Relaxed structures from a DFT study of Mn at the coincidence interface of Cu(111) with Ta-terminated rock-salt TaN(111)

They can include metastable forms and reference structures, such as a clean host or a free molecule. Learned potentials proposed many of the starting structures, and made any amorphous part.

A slab (Cu91MnN27Ta36, net moment 3.8 μB), relaxed in r2SCAN with the first 31 atoms held:
155
Lattice="8.849 2.1896 0 -6.3207 6.5687 0 0 0 35.55" pbc="T T F"
N 3.069 7.155 13.028
N 7.215 2.768 13.059
N 2.068 4.055 13.083
N 5.17 4.877 13.058
N -0.067 6.263 13.091
N 1.239 1.227 13.166
N 4.241 1.917 13.184
N -0.879 3.367 13.219
N -2.952 5.534 13.167
Ta 1.726 5.855 14.301
Ta -3.363 7.284 14.332
Ta 0.859 2.966 14.448
Ta 3.802 3.659 14.387
Ta -1.238 5.134 14.439
Ta 4.595 6.515 14.43
Ta -0.328 8.025 14.405
Ta 2.549 8.716 14.428
Ta 6.714 4.328 14.551
Cu 2.815 2.217 16.544
Cu 1.881 4.418 16.527
Cu 0.386 6.465 16.525
Cu 2.893 6.743 16.546
Cu 5.226 2.514 16.648
Cu 4.375 4.782 16.629
Cu -4.516 6.466 16.57
Cu -1.986 6.762 16.557
Cu 0.352 1.827 16.685
Cu 7.64 2.165 16.657
Cu -0.539 4.129 16.67
Cu -2.955 4.54 16.66
Cu -2.065 2.259 17.023
Mn 1.394 7.646 4.589
Ta -1.861 2.427 6.408
Ta -3.951 4.584 6.424
Ta 0.245 0.202 6.514
Ta 3.155 0.906 6.61
Ta 1.047 3.085 6.612
Ta -1.071 5.268 6.568
Ta 6.038 1.578 6.728
Ta 3.992 3.822 6.684
Ta 1.844 5.955 6.759
N 5.793 3.454 7.705
N -0.296 1.867 7.838
N -2.357 4.026 7.809
N 3.711 5.623 7.754
N -4.442 6.182 7.835
N 1.551 7.824 7.82
N 2.557 2.431 8.012
N 0.445 4.616 7.988
N -1.642 6.819 7.981
Ta 2.34 4.322 9.02
Ta 0.219 6.496 9.026
Ta 4.456 2.154 9.051
Ta 1.269 1.195 9.239
Ta 7.275 2.836 9.19
Ta 5.228 4.977 9.196
Ta 3.116 7.149 9.198
Ta -0.846 3.392 9.284
Ta -2.941 5.575 9.269
N 3.146 0.903 10.244
N 1.055 3.069 10.31
N -1.076 5.287 10.325
N 3.831 3.722 10.49
N 1.748 5.868 10.518
N -0.33 8.023 10.475
N 6.724 4.34 10.709
N 4.631 6.521 10.686
N 2.495 8.721 10.663
Ta -4.467 6.229 11.722
Ta -0.265 1.842 11.756
Ta 2.545 2.354 11.762
Ta 5.437 3.077 11.835
Ta -2.358 4.005 11.764
Ta 0.367 4.542 11.772
Ta -1.742 6.804 11.764
Ta 3.374 5.322 11.923
Ta 1.237 7.529 11.907
Cu 1.718 5.877 18.648
Cu 1.74 1.471 18.728
Cu 4.215 1.508 18.72
Cu 3.031 3.708 18.653
Cu -0.813 5.836 18.662
Cu -3.314 5.914 18.729
Cu 4.268 5.977 18.725
Cu 0.359 8.036 18.74
Cu 2.941 8.102 18.666
Cu 0.535 3.623 18.752
Cu -0.81 1.455 18.881
Cu -2.033 3.73 18.881
Cu 5.47 3.712 18.863
Cu 2.982 5.15 20.749
Cu 0.478 0.76 20.835
Cu 2.985 0.771 20.818
Cu 4.228 2.949 20.828
Cu 1.742 2.953 20.802
Cu -4.606 5.168 20.791
Cu -2.073 5.177 20.839
Cu 0.456 5.15 20.761
Cu -0.826 7.325 20.798
Cu 1.718 7.337 20.756
Cu 6.764 2.942 20.859
Cu -0.789 2.962 20.862
Cu 5.5 5.167 20.854
Cu 1.715 4.418 22.846
Cu 0.456 6.606 22.847
Cu 2.981 6.6 22.841
Cu -2.075 2.225 22.9
Cu 0.461 2.222 22.89
Cu 2.977 2.222 22.89
Cu 5.502 2.22 22.887
Cu 8.045 2.216 22.876
Cu -3.341 4.422 22.887
Cu -0.807 4.425 22.882
Cu 4.234 4.414 22.875
Cu -4.598 6.6 22.888
Cu -2.075 6.612 22.893
Cu -0.812 1.493 24.947
Cu -2.076 3.69 24.947
Cu 0.452 3.688 24.935
Cu 2.973 3.689 24.936
Cu 5.502 3.688 24.945
Cu -0.809 5.881 24.938
Cu 1.715 5.877 24.918
Cu 4.241 5.878 24.933
Cu 0.451 8.065 24.934
Cu 2.981 8.059 24.936
Cu 1.715 1.494 24.952
Cu 4.241 1.5 24.954
Cu -3.339 5.877 24.953
Cu 0.449 0.757 27.001
Cu 2.977 0.761 27.009
Cu -0.814 2.95 26.997
Cu 1.71 2.951 26.999
Cu 4.236 2.953 27.001
Cu 6.767 2.951 26.997
Cu -4.608 5.139 27
Cu -2.076 5.143 27.002
Cu 0.45 5.142 26.991
Cu 2.974 5.142 26.991
Cu 5.503 5.143 26.997
Cu -0.814 7.332 27
Cu 1.712 7.329 26.991
Cu -2.081 2.22 29.038
Cu 0.447 2.218 29.04
Cu 2.975 2.219 29.045
Cu 5.504 2.221 29.04
Cu 8.032 2.218 29.038
Cu -3.343 4.409 29.041
Cu -0.814 4.409 29.039
Cu 1.712 4.409 29.036
Cu 4.239 4.41 29.039
Cu -4.609 6.597 29.045
Cu -2.078 6.599 29.044
Cu 0.45 6.598 29.037
Cu 2.976 6.598 29.037

A slab (Cu91MnN27Ta36, net moment 4.5 μB), relaxed in r2SCAN with the first 31 atoms held:
155
Lattice="8.849 2.1896 0 -6.3207 6.5687 0 0 0 35.55" pbc="T T F"
N 3.069 7.155 13.028
N 7.215 2.768 13.059
N 2.068 4.055 13.083
N 5.17 4.877 13.058
N -0.067 6.263 13.091
N 1.239 1.227 13.166
N 4.241 1.917 13.184
N -0.879 3.367 13.219
N -2.952 5.534 13.167
Ta 1.726 5.855 14.301
Ta -3.363 7.284 14.332
Ta 0.859 2.966 14.448
Ta 3.802 3.659 14.387
Ta -1.238 5.134 14.439
Ta 4.595 6.515 14.43
Ta -0.328 8.025 14.405
Ta 2.549 8.716 14.428
Ta 6.714 4.328 14.551
Cu 2.815 2.217 16.544
Cu 1.881 4.418 16.527
Cu 0.386 6.465 16.525
Cu 2.893 6.743 16.546
Cu 5.226 2.514 16.648
Cu 4.375 4.782 16.629
Cu -4.516 6.466 16.57
Cu -1.986 6.762 16.557
Cu 0.352 1.827 16.685
Cu 7.64 2.165 16.657
Cu -0.539 4.129 16.67
Cu -2.955 4.54 16.66
Cu -2.065 2.259 17.023
Mn 1.689 1.563 4.447
Ta 0.161 0.114 6.495
Ta -1.962 2.316 6.489
Ta -4.07 4.511 6.519
Ta 3.146 0.857 6.601
Ta 6.009 1.557 6.604
Ta 1 3.062 6.599
Ta 3.894 3.723 6.567
Ta -1.117 5.248 6.606
Ta 1.841 5.975 6.755
N -0.324 1.801 7.812
N 5.646 3.324 7.759
N -2.404 3.972 7.829
N 3.7 5.473 7.829
N -4.501 6.204 7.805
N 1.428 7.84 7.848
N 2.626 2.491 7.97
N 0.355 4.561 7.984
N -1.6 6.877 7.991
Ta 2.243 4.344 8.994
Ta 0.224 6.431 8.993
Ta 1.238 1.191 9.208
Ta 4.453 2.159 9.238
Ta 7.257 2.846 9.236
Ta 5.258 4.928 9.235
Ta -2.967 5.561 9.228
Ta 3.091 7.16 9.179
Ta -0.878 3.352 9.274
N 3.087 0.856 10.232
N 1.032 3.046 10.304
N -1.112 5.266 10.306
N 3.744 3.798 10.472
N 1.743 5.881 10.521
N -0.264 7.954 10.487
N 2.515 8.725 10.646
N 4.623 6.531 10.651
N 6.732 4.345 10.783
Ta 2.558 2.365 11.748
Ta -4.455 6.229 11.725
Ta -1.743 6.814 11.748
Ta -0.267 1.848 11.769
Ta 5.394 3.075 11.75
Ta -2.359 4.015 11.769
Ta 0.358 4.538 11.751
Ta 3.379 5.319 11.933
Ta 1.241 7.534 11.944
Cu 1.717 5.872 18.647
Cu 1.74 1.467 18.728
Cu 4.214 1.504 18.72
Cu 3.03 3.704 18.651
Cu -0.814 5.832 18.662
Cu -3.315 5.91 18.729
Cu 4.267 5.973 18.725
Cu 0.358 8.031 18.739
Cu 2.94 8.098 18.665
Cu 0.534 3.618 18.751
Cu -0.81 1.449 18.879
Cu -2.034 3.726 18.881
Cu 5.469 3.708 18.862
Cu 2.98 5.143 20.748
Cu 0.476 0.753 20.833
Cu 2.984 0.764 20.818
Cu 1.741 2.946 20.801
Cu 4.226 2.942 20.827
Cu 0.454 5.143 20.76
Cu -4.607 5.161 20.791
Cu -2.075 5.17 20.839
Cu -0.827 7.318 20.797
Cu 1.716 7.33 20.755
Cu 6.763 2.935 20.858
Cu -0.79 2.954 20.861
Cu 5.499 5.159 20.854
Cu 1.713 4.409 22.845
Cu 0.453 6.597 22.846
Cu 2.978 6.591 22.84
Cu -2.077 2.216 22.899
Cu 0.459 2.213 22.889
Cu 2.975 2.213 22.89
Cu 5.5 2.212 22.886
Cu 8.042 2.206 22.875
Cu -3.344 4.413 22.887
Cu -0.809 4.416 22.881
Cu 4.232 4.405 22.874
Cu -4.6 6.59 22.887
Cu -2.078 6.603 22.893
Cu -0.815 1.482 24.946
Cu -2.079 3.679 24.946
Cu 0.45 3.677 24.934
Cu 2.97 3.678 24.936
Cu 5.499 3.677 24.945
Cu -0.812 5.87 24.937
Cu 1.712 5.866 24.918
Cu 4.238 5.866 24.933
Cu 2.978 8.048 24.935
Cu 0.448 8.054 24.934
Cu 1.712 1.483 24.951
Cu 4.238 1.489 24.954
Cu -3.342 5.866 24.952
Cu 0.446 0.744 27
Cu 2.973 0.749 27.008
Cu -0.817 2.938 26.996
Cu 1.707 2.938 26.998
Cu 4.233 2.941 27.001
Cu 6.763 2.939 26.996
Cu -4.611 5.127 26.999
Cu -2.079 5.13 27.001
Cu 0.447 5.129 26.99
Cu 2.971 5.13 26.99
Cu 5.5 5.13 26.997
Cu -0.817 7.319 26.999
Cu 1.709 7.316 26.99
Cu -2.084 2.207 29.037
Cu 0.444 2.205 29.039
Cu 2.972 2.206 29.044
Cu 5.5 2.208 29.039
Cu 8.029 2.205 29.037
Cu -3.346 4.397 29.04
Cu -0.817 4.396 29.038
Cu 1.709 4.396 29.036
Cu 4.236 4.397 29.038
Cu -4.612 6.584 29.044
Cu -2.082 6.586 29.044
Cu 0.446 6.585 29.036
Cu 2.972 6.585 29.036
